Calculated properties

With r2SCAN, we obtain for the (0001) Li3 Mo4 N16 Si4 Ti3 surface (space group P3m1) a surface energy of 0.0 J m⁻².

Calculations on Cs1 Ga2 O6 Ru1 (space group Cmcm) with r2SCAN+rVV10 yield a volume per atom of 16 A^3/atom.

With r2SCAN, we obtain for Ir1 P1 Tb1 (space group I4_1md) (remark: 4f moments left out) a magnetization M of 0.0 μB/atom.

With r2SCAN+rVV10, we obtain for O16 Sn2 Ti3 W2 (space group Aea2) a heat of formation of -2.6 eV atom⁻¹.